{"formula": "non-crystalline Ni54Al36N10", "case": "melt-quench structure, spins initialised parallel, frozen ions", "xc": "PBEsol + Kubo-Greenwood", "remark": "this method missed its lab check on glasses; a learned potential made the glass", "spin-resolved residual resistivity, spin parallel to the initial moments [uOhm cm]": 290, "ρ0 of the antiparallel-spin channel alone, relative to the starting moments [uOhm cm]": 290}
{"formula": "antiferrodistortive STO", "case": "silver substituting for titanium, charge -2, spin 1/2, about Ci symmetry, nucleus: O with 1 Ti at 1.80 Å, 1 Ag at 2.15 Å and 3 Sr at 2.53 to 2.98 Å, 2.15 Å from the atom with the most spin, mean of 2 alike", "xc": "DD-PBE0 on HSE06 geometries", "remark": "some of the distortion may be the host's own", "isotropic hyperfine interaction with the oxygen-17 nucleus [MHz]": -42.3, "¹⁷O dipolar hyperfine coupling T (A∥ = a_iso + 2T) [MHz]": -11.3, "CQ(¹⁷O) [MHz]": -1.89, "net spin within the atom's Voronoi cell [electrons]": 0.066}
{"formula": "α-cristobalite SiO2(101) with 4.9 single silanols per nm²", "case": "band of the Si-O stretch of OH bonded to Si (mixed with the bend of OH bonded to Si; motion of the slab's own bonds; 5 modes per cell) at the reacting site before the step O-H* + Hf(MeCp)2Me(OMe) → O-Hf(MeCp)Me(OMe)* + MeCpH, 1.6 nm² cell", "xc": "DFT-PBEsol", "remark": "not checked against measurements", "IR intensity per cell with the field normal to the surface [km/mol]": 300}
{"formula": "W substituting for one Ru atom at a depth of 2.3 Å in Ru(10-11)", "xc": "rev-vdW-DF2", "height h of W above the top atoms of the bare surface [angstrom]": -2.24, "off-center displacement of W [angstrom]": 0.04, "d_min(W–Ru) [angstrom]": 2.54, "atoms-in-molecules (AIM) charge of tungsten [e]": 0.88, "maximum host-atom displacement Δr_max [angstrom]": 0.04}